crystal; case; theory; remark; result
cyclo[C(C(C)(CH2))CHCHCCHCH] adsorbed on Ru(10-11); -; RPBE//rev-vdW-DF2; the same calculation in rev-vdW-DF2 missed its lab check; formation energy (against CH4(g) and H2(g)) 10.89 eV
a-In–Ga–Zn–O with cation ratio In:Ga:Zn = 3:1:1; "O atom (bonded to 3 In and 1 Zn; 3.55 Å from the defect) at interstitial H (charge -1; as a hydroxyl; nearest metals In at 2.5 Å, Zn at 2.7 Å, In at 2.7 Å, In at 2.8 Å and In at 3.1 Å)"; HSE06 on r2SCAN geometries; "such values missed their lab check; a learned potential made the glass; it may ionize in a larger cell; metals trap two of the electrons, and in HSE06 such forms are almost never as stable as charge +1; includes a lasting rearrangement of the glass"; quadrupole coupling C_Q of ¹⁷O 2.90 MHz
amorphous HfO2 with 6.7 OH per 100 Å² of surface; "reaction O-H* + HfCp(NMe2)3 → O-Hf(C5H5)(NMe2)2* + HNMe2 (HfCp(NMe2)3 = (cyclopentadienyl)tris(dimethylamido)hafnium) at a full inhibitor layer of butyltrihydroxysilane (bound by Si(nBu)(OH)3 + OH* → SiC4H11O3* + H2O; 4.2 per nm²), 1.19 nm² cell, gas at 10 Pa"; transition-state theory on optB88-vdW//r2SCAN+rVV10; "not checked against measurements; from a constrained structure, not a true saddle; one patch of a glass that a learned potential made; the final products' energy is unknown; the reference layer relaxed to a lower form; with estimated vibrations"; "log10 of the net rate per site in s⁻¹, ignoring competing reactions (150 °C) -81.7; log10 of the net rate per site in s⁻¹, ignoring competing reactions (250 °C) -67.4; log10 of the net rate per site in s⁻¹, ignoring competing reactions (350 °C) -57.8"
atomic bromine overlayer on the Si/Ti-terminated (131) surface of C54-phase TiSi2 (a < b < c setting); 1.11 nm² cell; rev-vdW-DF2; the surface itself rearranges; "work function (10.9 per nm²) 5.36 eV; mean Bader charge per adsorbate (10.9 per nm²) -0.50 e"